Calculated properties

[B3LYP-D4/C-PCM] second intermediate in the aqueous cleavage of the Si-Ge bond of SiH2(GeH3)-GeH3 (a cluster model of SiGe) by HF2⁻ with NH4⁺, 3 further explicit waters, etchant at 1 mol/L, its parts already together, associative path; at this point: with the bond broken and a new group on the center: Si–Ge distance to the leaving group = 3.498 angstrom, new Si–F bond length = 1.684 angstrom, angle θ between the newly formed bond and the bond to the leaving group (LG) = 160 degrees